[GAM] yavapaiite-type BaHfP2O8: calculated lowest direct bandgap = 5.038 eV